{"compound": "Sn4V6Sc", "space_group": "R-3m", "method": "DFT (r2SCAN)", "largest spin moment within a sphere [μB]": 1.24, "mean spin splitting in the top 1 eV of filled states [eV]": 0.150, "mean spin splitting in the bottom 1 eV of empty states [eV]": 0.13, "largest spin polarisation of a current [%]": 44, "best other order less best altermagnet [meV per magnetic atom]": 0.0}